DFT results

1. CoIrSc3Sn (I4/mmm, No. 139): GGA-PBEsol density 7.853 g/cm³, mean distance to the nearest neighbour 2.775 Å, lattice constant a 4.396 Å, lattice constant c 22.09 Å, mean distance from Ir to its 13 nearest neighbours 2.882 Å, mean distance from Co to its 13 nearest neighbours 2.882 Å
2. CoCu7 (Fm-3m, No. 225): r²SCAN (remark: not the ground state) density 9.085 g/cm³, mean distance to the nearest neighbour 2.534 Å, lattice constant a 7.168 Å, mean distance from the Cu site to its 12 nearest neighbours 2.534 Å
3. InScSr (P4/nmm, No. 129): r²SCAN density 4.230 g/cm³, mean distance to the nearest neighbour 3.116 Å, lattice constant a 5.036 Å, lattice constant c 7.659 Å, mean distance from the Sr site to its 9 nearest neighbours 3.669 Å
4. NaInI4 (sodium tetraiodoindate) (I-4, No. 82): HSE density 3.360 g/cm³, mean distance to the nearest neighbour 2.800 Å, lattice constant a 7.414 Å, lattice constant c 11.61 Å, mean distance from the Na site to its 4 nearest neighbours 3.126 Å
5. SSeZr (R-3m, No. 166): r2SCAN+D3(BJ) density 4.579 g/cm³, mean distance to the nearest neighbour 2.604 Å, lattice constant a 3.728 Å, lattice constant c 36.55 Å, mean distance from the Zr site to its 6 nearest neighbours 2.626 Å
6. Ca3S5SeZn3 (P3m1, No. 156): r²SCAN density 3.021 g/cm³, mean distance to the nearest neighbour 2.455 Å, lattice constant a 4.107 Å, lattice constant c 20.90 Å, mean distance from the Ca site to its 4 nearest neighbours 2.669 Å
7. AsPt2 (I4/mmm, No. 139): GGA-PBEsol density 15.11 g/cm³, mean distance to the nearest neighbour 2.580 Å, lattice constant a 3.869 Å, lattice constant c 6.830 Å, mean distance from the Pt site to its 9 nearest neighbours 2.742 Å
8. ordered CuIn0.5Ga0.5Se2 (I-4, No. 82): r²SCAN density 5.173 g/cm³, mean distance to the nearest neighbour 2.331 Å, lattice constant a 5.680 Å, lattice constant c 12.49 Å, mean distance from In to its 4 nearest neighbours 2.647 Å, mean distance from Ga to its 4 nearest neighbours 2.454 Å
9. NbNi2Si3 (Cm): r²SCAN density 5.803 g/cm³, mean distance to the nearest neighbour 2.338 Å, mean distance from Nb to its 10 nearest neighbours 2.668 Å
10. AgLuOS (Cmme, No. 67): r²SCAN density 8.049 g/cm³, mean distance to the nearest neighbour 2.323 Å, lattice constant a 5.419 Å, lattice constant b 5.431 Å, lattice constant c 9.278 Å, mean distance from the Ag site to its 2 nearest neighbours 2.446 Å
11. AlAsBGa2Sb3 (Pm, No. 6): r²SCAN density 5.227 g/cm³, mean distance to the nearest neighbour 2.393 Å, lattice constant a 6.735 Å, lattice constant b 4.069 Å, lattice constant c 7.158 Å, β of the conventional cell 90.10 °
12. Fe2Si2Zr (I4/mmm, No. 139): GGA-PBEsol density 6.419 g/cm³, mean distance to the nearest neighbour 2.357 Å, lattice constant a 3.803 Å, lattice constant c 9.269 Å, mean distance from the Zr site to its 18 nearest neighbours 3.022 Å